First-principles data

* MgHgZnS3 (P3m1, No. 156), indium on the mercury site (site 2 of 2), 1 of 8 replaced: r²SCAN unit cell dimension a 3.996 Å, c-axis lattice parameter 19.81 Å, ⟨d⟩ from the doped site to its 4 NNs 2.504 Å, ΔV_atom/V_atom 0.755 %